Computed values

- transition state for S penetration into the Pd(111) surface, 1.7 S atoms/nm², between its most stable site on the surface and that up to 2.15 Å deep: rev-vdW-DF2 vibrational frequency of S in the fixed host (lower of two modes across the path) 240 cm⁻¹, vibrational frequency of S in the fixed host (higher of two modes across the path) 427 cm⁻¹
- an extra S atom in amorphous W2N, in one cell, at the most stable site, with nearby atoms W 2.37, W 2.40, W 2.44, W 2.54, W 2.55, N 2.61, N 2.63, W 2.71 Å away: DFT (r2SCAN) (remark: a most stable site has a host atom moved to another place, and a lower one may have been missed; a learned potential made the glass) vibrational frequency of S in the fixed host (lowest of three modes) 294 cm⁻¹, vibrational frequency of S in the fixed host (middle of three modes) 348 cm⁻¹, vibrational frequency of S in the fixed host (highest of three modes) 433 cm⁻¹